Q: What does r²SCAN give for ScZr2NiCu2In3 (Amm2)?
A: The V_zz at the Cu nucleus is -1.51 ×10²¹ V/m², the EFG asymmetry parameter η at the Cu site is 0.36, the magnitude of e²qQ/h at the Cu site is 8.02 MHz and the highest pure quadrupole resonance frequency of copper is 4.10 MHz.

Task: estimate the r²SCAN result for SnYBa (P4/nmm).
Answer: V_zz at the Ba nucleus -1.01 ×10²¹ V/m², EFG asymmetry parameter η at the Ba site 0.00, magnitude of e²qQ/h at the Ba site 5.74 MHz, highest pure quadrupole resonance frequency of barium 2.87 MHz, V_zz at the Y nucleus 0.60 ×10²¹ V/m² and EFG asymmetry parameter η at the Y site 0.00

Task: estimate the r²SCAN result for SnMn5 (Cmmm).
Answer: V_zz at the Sn nucleus 1.95 ×10²¹ V/m² and EFG asymmetry parameter η at the Sn site 0.47

Task: estimate the r²SCAN result for Ba2MgAu3 (Fmmm).
Answer: V_zz at the Mg nucleus 2.34 ×10²¹ V/m², EFG asymmetry parameter η at the Mg site 0.01, magnitude of e²qQ/h at the Mg site 11.3 MHz and highest pure quadrupole resonance frequency of magnesium 3.38 MHz

Task: estimate the r2SCAN+rVV10 result for MoTe2Se2Br (P-1).
Answer: V_zz at the Mo nucleus 1.66 ×10²¹ V/m², EFG asymmetry parameter η at the Mo site 0.73, magnitude of e²qQ/h at the Mo site 0.881 MHz, highest pure quadrupole resonance frequency of molybdenum 0.244 MHz, V_zz at the Br nucleus 20.3 ×10²¹ V/m² and EFG asymmetry parameter η at the Br site 0.87

Q: What does r²SCAN give for Sc3PdO6 (R-3)?
A: The V_zz at the Sc nucleus is 3.08 ×10²¹ V/m², the EFG asymmetry parameter η at the Sc site is 0.29, the magnitude of e²qQ/h at the Sc site is 16.4 MHz and the highest pure quadrupole resonance frequency of scandium is 3.48 MHz.

Q: What does r²SCAN give for ThRb2F7 (C2/c)?
A: The V_zz at the Rb nucleus is 3.81 ×10²¹ V/m², the EFG asymmetry parameter η at the Rb site is 0.47, the magnitude of e²qQ/h at the Rb site is 12.3 MHz, the highest pure quadrupole resonance frequency of rubidium is 6.36 MHz, the V_zz at the Th nucleus is 40.9 ×10²¹ V/m² and the EFG asymmetry parameter η at the Th site is 0.82.

Q: What does r²SCAN give for PdRh4Fe5 (P4/mmm)?
A: The V_zz at the Pd nucleus is 1.50 ×10²¹ V/m², the EFG asymmetry parameter η at the Pd site is 0.00, the magnitude of e²qQ/h at the Pd site is 24.0 MHz and the highest pure quadrupole resonance frequency of palladium is 7.19 MHz.

Q: What does r2SCAN+U give for Fe3CuSr4O12 (Im-3m)?
A: The V_zz at the Sr nucleus is -0.39 ×10²¹ V/m², the EFG asymmetry parameter η at the Sr site is 0.00, the magnitude of e²qQ/h at the Sr site is 2.90 MHz, the highest pure quadrupole resonance frequency of strontium is 0.483 MHz, the V_zz at the Cu nucleus is 0.00 ×10²¹ V/m² and the V_zz at the Fe nucleus is -4.78 ×10²¹ V/m².

Q: What does r²SCAN give for Zn3AgSr4 (Pmm2)?
A: The V_zz at the Ag nucleus is -6.40 ×10²¹ V/m² and the EFG asymmetry parameter η at the Ag site is 0.95.

Q: What does r2SCAN+U give for Ni3CaBa2F12 (R-3m)?
A: The V_zz at the Ba nucleus is -1.66 ×10²¹ V/m², the EFG asymmetry parameter η at the Ba site is 0.01, the magnitude of e²qQ/h at the Ba site is 9.47 MHz, the highest pure quadrupole resonance frequency of barium is 4.74 MHz, the V_zz at the Ca nucleus is 4.27 ×10²¹ V/m² and the EFG asymmetry parameter η at the Ca site is 0.00.

Task: estimate the r²SCAN result for Ba3In2Sn7 (R-3m).
Answer: V_zz at the In nucleus -3.85 ×10²¹ V/m², EFG asymmetry parameter η at the In site 0.00, magnitude of e²qQ/h at the In site 71.9 MHz and highest pure quadrupole resonance frequency of indium 12.0 MHz

Task: estimate the r²SCAN result for Sc2Fe9Ga8 (R-3m).
Answer: V_zz at the Sc nucleus 1.34 ×10²¹ V/m², EFG asymmetry parameter η at the Sc site 0.00, magnitude of e²qQ/h at the Sc site 7.12 MHz and highest pure quadrupole resonance frequency of scandium 1.52 MHz

Task: estimate the r²SCAN result for AgCu4Sc (F-43m).
Answer: V_zz at the Sc nucleus 0.00 ×10²¹ V/m², V_zz at the Cu nucleus -4.03 ×10²¹ V/m², EFG asymmetry parameter η at the Cu site 0.00, magnitude of e²qQ/h at the Cu site 21.5 MHz, highest pure quadrupole resonance frequency of copper 10.7 MHz and V_zz at the Ag nucleus 0.00 ×10²¹ V/m²

Task: estimate the r²SCAN result for Tl3SbO7 (Cmcm).
Answer: V_zz at the Sb nucleus 6.20 ×10²¹ V/m², EFG asymmetry parameter η at the Sb site 0.39, magnitude of e²qQ/h at the Sb site 81.3 MHz and highest pure quadrupole resonance frequency of antimony 23.7 MHz

Task: estimate the r2SCAN+U+rVV10 result for Mn3Na2Br8 (R-3m).
Answer: V_zz at the Na nucleus -0.46 ×10²¹ V/m², EFG asymmetry parameter η at the Na site 0.00, magnitude of e²qQ/h at the Na site 1.16 MHz, highest pure quadrupole resonance frequency of sodium 0.582 MHz, V_zz at the Mn nucleus 0.69 ×10²¹ V/m² and EFG asymmetry parameter η at the Mn site 0.27